Relaxed structures from a DFT study of NiCp2 adsorbed on α-cristobalite SiO2(101) with 2.4 OSiMe3 and 2.4 OH per nm²

They can include metastable forms and reference structures, such as a clean host or a free molecule. Learned potentials proposed many of the starting structures, and made any amorphous part.

A slab (C22H58NiO64Si36, net moment 2 μB), relaxed in r2SCAN+rVV10 with the first 40 atoms held:
181
Lattice="12.8567 0 0 -2.0524 12.6918 0 0 0 33" pbc="T T F"
H 7.08 2.814 5
H 3.353 5.987 5
H -0.375 9.16 5
H 8.755 12.333 5
H 1.73 0.184 5.474
H 10.859 3.357 5.474
H 7.132 6.53 5.474
H 3.405 9.703 5.474
O 5.86 1.102 6.332
O 2.133 4.275 6.332
O 11.262 7.448 6.332
O 7.535 10.621 6.332
Si 6.589 2.542 6.355
Si 2.862 5.715 6.355
Si -0.866 8.888 6.355
Si 8.264 12.061 6.355
Si 2.254 0.294 6.843
O 9.267 0.518 6.773
Si 11.383 3.467 6.843
O 5.539 3.691 6.773
Si 7.656 6.64 6.843
O 1.812 6.864 6.773
Si 3.929 9.813 6.843
O 10.941 10.037 6.773
O 0 2.816 6.898
O 9.129 5.989 6.898
O 5.402 9.162 6.898
O 1.675 12.335 6.898
Si 5.232 0.017 7.345
O 2.383 1.84 7.29
Si 1.505 3.19 7.345
O 11.512 5.013 7.29
Si 10.634 6.363 7.345
O 7.785 8.186 7.29
Si 6.907 9.536 7.345
O 4.058 11.358 7.29
O 7.806 2.577 7.414
O 4.078 5.75 7.414
O 0.351 8.923 7.414
O 9.48 12.096 7.414
Si 9.105 1.723 7.832
Si 5.377 4.893 7.841
Si 1.647 8.064 7.839
O 10.41 2.673 7.865
O 6.681 5.847 7.865
O 2.954 9.015 7.867
Si 10.781 11.233 7.861
O -0.775 12.192 7.864
O 5.22 0.631 8.844
O 1.595 3.81 8.833
O 10.648 7.006 8.841
O 6.898 10.184 8.828
O 8.894 1.118 9.306
O 5.196 4.289 9.324
O 1.425 7.439 9.308
O 10.636 10.633 9.36
O 0.623 1.823 10.234
O 9.661 5.047 10.214
O 5.898 8.216 10.221
Si 1.219 3.322 10.322
Si 10.296 6.529 10.348
Si 6.526 9.702 10.324
O 2.194 11.382 10.316
Si 4.88 0.176 10.36
O 11.171 0.611 10.57
O 3.666 6.868 10.604
Si 9.66 1.145 10.721
O 7.425 3.765 10.683
Si 2.167 7.456 10.739
Si 5.916 4.324 10.767
O 0.074 4.297 10.904
O -0.062 10.103 10.855
Si -1.578 10.66 10.851
O 3.809 1.176 11.043
O 5.44 10.676 11.022
O 9.222 7.501 11.074
O 6.24 0.262 11.222
Si 12.617 0.89 11.238
Si 8.915 4.042 11.238
Si 5.121 7.205 11.22
O 7.859 9.746 11.215
O 9.723 2.648 11.323
O 2.493 3.411 11.303
O 11.624 6.519 11.262
O 2.269 8.961 11.312
O 5.974 5.837 11.354
Si 1.46 10.366 11.351
O -1.542 12.171 11.434
O 8.846 0.175 11.708
O 1.336 6.514 11.75
O 5.084 3.388 11.768
Si -0.012 5.623 11.822
O 10.391 9.737 11.837
Si 5.387 12.075 11.84
Si 3.717 2.538 11.907
Si 9.02 8.88 11.916
O 12.501 1.567 12.712
O 8.943 4.65 12.743
O 5.033 7.825 12.717
H 12.16 2.465 12.77
H 4.53 8.637 12.833
H 8.334 5.366 12.948
O 1.601 10.907 12.858
H 7.785 2.174 13.305
O -0.209 5.122 13.34
H 0.903 11.379 13.331
O 8.592 8.599 13.435
O 5.155 11.827 13.409
O 3.487 2.243 13.473
H 2.807 5.365 13.513
H 10.397 7.044 13.598
H -0.983 8.004 13.552
H 4.532 5.079 13.765
H 6.137 2.038 13.922
H 6.743 6.14 13.932
H 0.97 0.136 14.092
C 7.188 1.897 14.176
C 3.547 5.007 14.232
C 11.252 7.368 14.188
H 6.04 9.863 14.189
H 9.974 0.54 14.312
H 10.794 10.354 14.449
H 0.786 3.234 14.626
Si 7.564 0.148 14.687
Si -0.685 5.873 14.749
C -0.642 12.055 14.703
Si 3.245 3.253 14.78
C 7.331 6.403 14.816
Si 7.796 8.208 14.835
H 8.197 5.744 14.906
C -1.17 10.75 14.91
H 7.448 2.601 14.972
H 10.283 4.322 14.996
H 10.886 7.985 15.001
C 9.384 0.042 15.085
H 3.546 5.694 15.081
C 6.277 9.259 15.062
H 1.36 7.164 15.245
H 7.692 11.707 15.164
H 5.41 8.629 15.274
C 1.516 2.935 15.38
H 3.227 0.35 15.542
C 0.542 12.172 15.489
H 1.368 1.875 15.586
C 11.08 4.671 15.658
H 6.69 6.201 15.68
C 0.77 6.414 15.778
C -0.317 10.07 15.822
H 3.387 12.281 15.755
H 5.449 3.24 15.925
H 6.411 9.938 15.907
H 9.59 0.546 16.034
H 11.64 3.8 16.005
H 1.433 5.601 16.066
C 4.426 12.293 16.093
C 4.449 2.87 16.154
H -0.45 9.066 16.19
C 0.742 10.947 16.177
H 1.302 3.479 16.302
C 8.874 8.505 16.338
H 9.458 9.426 16.27
H 4.534 1.81 16.394
H 4.67 11.285 16.432
H 10.618 5.137 16.532
H 9.558 7.683 16.551
H 0.398 6.877 16.697
H 11.916 1.317 16.82
Ni -1.137 11.807 16.809
H 6.556 0.278 16.947
H 1.553 10.723 16.852
H 4.107 3.383 17.058
H 8.211 8.606 17.203
H 8.868 11.556 17.28
C 12.337 0.576 17.483
C 9.762 11.968 17.721
C 0.674 0.712 18.243
H 1.319 1.578 18.262
C 10.634 11.3 18.622
C -1.163 12.188 18.946
H 10.52 10.287 18.978
H -0.327 11.97 19.592

A slab (C22H58NiO64Si36, net moment 2 μB), relaxed in r2SCAN+rVV10 with the first 40 atoms held:
181
Lattice="12.8567 0 0 -2.0524 12.6918 0 0 0 33" pbc="T T F"
H 7.08 2.814 5
H 3.353 5.987 5
H -0.375 9.16 5
H 8.755 12.333 5
H 1.73 0.184 5.474
H 10.859 3.357 5.474
H 7.132 6.53 5.474
H 3.405 9.703 5.474
O 5.86 1.102 6.332
O 2.133 4.275 6.332
O 11.262 7.448 6.332
O 7.535 10.621 6.332
Si 6.589 2.542 6.355
Si 2.862 5.715 6.355
Si -0.866 8.888 6.355
Si 8.264 12.061 6.355
Si 2.254 0.294 6.843
O 9.267 0.518 6.773
Si 11.383 3.467 6.843
O 5.539 3.691 6.773
Si 7.656 6.64 6.843
O 1.812 6.864 6.773
Si 3.929 9.813 6.843
O 10.941 10.037 6.773
O 0 2.816 6.898
O 9.129 5.989 6.898
O 5.402 9.162 6.898
O 1.675 12.335 6.898
Si 5.232 0.017 7.345
O 2.383 1.84 7.29
Si 1.505 3.19 7.345
O 11.512 5.013 7.29
Si 10.634 6.363 7.345
O 7.785 8.186 7.29
Si 6.907 9.536 7.345
O 4.058 11.358 7.29
O 7.806 2.577 7.414
O 4.078 5.75 7.414
O 0.351 8.923 7.414
O 9.48 12.096 7.414
Si 9.104 1.726 7.829
Si 5.373 4.893 7.84
O 10.413 2.669 7.864
O 6.682 5.841 7.866
Si 1.647 8.062 7.852
O 2.954 9.015 7.866
Si 10.777 11.236 7.851
O -0.773 12.186 7.866
O 5.253 0.625 8.842
O 1.571 3.802 8.842
O 10.744 7.005 8.822
O 6.892 10.122 8.871
O 8.88 1.14 9.306
O 5.133 4.296 9.315
O 1.448 7.465 9.342
O 10.56 10.647 9.34
O 9.607 5.022 10.06
O 0.627 1.8 10.245
Si 4.9 0.162 10.348
Si 1.191 3.311 10.331
Si 10.262 6.486 10.268
O 5.821 8.234 10.322
O 2.229 11.358 10.305
Si 6.51 9.696 10.395
O 11.151 0.674 10.564
O 7.362 3.755 10.603
Si 9.642 1.204 10.721
O -0.093 10.151 10.702
Si 5.86 4.324 10.754
O 3.58 6.896 10.823
Si 2.073 7.471 10.833
O 9.139 7.495 10.824
Si -1.622 10.65 10.811
O 0.035 4.276 10.921
O 3.783 1.146 10.981
Si 8.844 4.089 11.145
O 5.481 10.728 11.102
O 6.221 0.264 11.261
Si 12.597 0.889 11.252
O 9.666 2.71 11.325
O 2.461 3.39 11.32
O 11.48 6.455 11.322
Si 5.078 7.217 11.339
O 7.83 9.682 11.33
Si 1.382 10.408 11.313
O 5.917 5.827 11.352
O 2.106 8.969 11.449
O -1.615 12.14 11.45
O 8.849 0.237 11.717
O 5.041 3.369 11.752
O 1.191 6.513 11.791
Si 9.054 8.76 11.832
O 10.41 9.645 11.772
Si 3.692 2.494 11.874
Si -0.131 5.581 11.864
Si 5.404 12.134 11.903
O 8.816 4.824 12.588
H 8.458 5.718 12.631
O 12.493 1.568 12.72
H 12.164 2.472 12.779
O 5.125 7.9 12.801
O 1.339 11.049 12.805
H 1.051 11.964 12.889
H 7.509 2.36 13.024
O 8.845 8.146 13.304
O 3.478 2.072 13.412
O -0.392 5.056 13.367
H 4.415 7.844 13.45
O 5.213 12.047 13.502
H 2.402 5.094 13.711
H 4.16 4.916 13.809
H 10.139 0.731 13.946
H 6.008 2.133 13.902
H 11.363 7.994 13.873
H 6.277 9.781 13.851
C 7.092 2.141 14.007
H 0.258 7.832 14.01
H 2.294 8.717 13.963
H 7.724 10.748 14.131
C 3.22 4.749 14.347
H 6.686 6.412 14.294
C -0.69 7.614 14.506
C 7.098 9.954 14.542
Si 7.732 0.512 14.627
H 7.374 2.968 14.665
H 9.487 5.788 14.658
H 0.646 2.715 14.803
Si 3.121 2.94 14.798
Si -0.876 5.785 14.793
Si 8.085 8.415 14.767
H 4.221 10.365 14.789
C 9.576 0.665 14.877
C 2.768 8.685 14.933
H 10.123 4.195 15.017
H -0.385 10.568 15.078
H 1.449 1.214 15.239
C 10.251 5.261 15.22
H 3.254 5.383 15.236
C 7.02 6.939 15.19
H 9.751 1.597 15.427
C 1.475 2.298 15.373
H -0.7 8.176 15.439
C 3.781 9.577 15.38
H 1.501 12.439 15.393
H 6.675 10.309 15.484
H 7.947 12.548 15.474
H 6.118 7.286 15.706
H 7.528 6.226 15.841
H 5.33 3.15 15.926
H 10.003 9.548 15.861
H 1.658 7.08 16.01
C 2.421 7.836 16.02
C 0.113 10.807 16.005
C 4.388 2.641 16.13
H 1.203 5.057 16.051
C 9.352 8.704 16.103
H 3.881 12.408 16.15
C 0.138 5.174 16.235
C 1.115 11.8 16.173
C 6.969 0.038 16.256
H 4.598 1.585 16.295
H 10.075 5.422 16.287
H 9.976 7.833 16.298
H 1.311 2.504 16.431
H -0.25 4.209 16.566
Ni 1.982 9.876 16.562
C 4.064 9.271 16.738
H 5.468 11.916 16.732
H 6.994 0.893 16.937
H 8.825 8.95 17.03
H 3.989 3.043 17.067
H 0.008 5.875 17.066
C 3.224 8.194 17.134
C -0.069 10.155 17.255
H 4.773 9.781 17.372
H -0.754 9.346 17.457
C 1.55 11.764 17.526
H 2.316 12.384 17.967
H 3.19 7.741 18.113
C 0.821 10.743 18.193
H 0.935 10.456 19.226
